Computed values

formula	symmetry	system	method	ε_zz (z normal to the (0001) plane) [%]
Hf2N2Se	P63/mmc	+1.5% biaxial strain in the (0001) plane	HSE06	-1.026
In2Sb2S3Se3	No. 160	(0001)-plane biaxial strain: +1%	r2SCAN+D3(BJ)	-1.025
CrTiSi3C5	No. 156	(0001)-plane biaxial strain: -1%	r2SCAN	0.494
ScAl3N4	P3m1	-2% biaxial strain in the (0001) plane	r2SCAN	1.376
TiMoSi3C5	No. 156	(0001)-plane biaxial strain: -1%	r2SCAN	0.500
SnGeSi	P-3m1	+3% biaxial strain in the (0001) plane	r2SCAN	-1.112
Sb2S2Se	No. 166	(0001)-plane biaxial strain: -1.5%	HSE06+D3	1.279
SnPtS2Se2	P-3m1	+2% biaxial strain in the (0001) plane	r2SCAN+D3(BJ)	-3.127
ScGa2AlN4	No. 156	(0001)-plane biaxial strain: -1.5%	r2SCAN	0.989
VInSbF6	P3	+2% biaxial strain in the (0001) plane	r2SCAN+rVV10	-4.241
ZrSn2S3Se3	No. 156	(0001)-plane biaxial strain: +1%	r2SCAN+D3(BJ)	-0.661
Be3Zn3S5Se	No. 156	(0001)-plane biaxial strain: -1%	r2SCAN	0.483
TiAs2S6	No. 146	(0001)-plane biaxial strain: -0.75%	HSE06+D3	0.084
BaHfBi2	No. 166	(0001)-plane biaxial strain: +2%	r2SCAN	-1.821
gamma′-GaSe	-	(0001)-plane biaxial strain: -4.5%	HSE06+D3	2.366
Sc2InAl2N5	R-3m	-1.2% biaxial strain in the (0001) plane	r2SCAN	0.441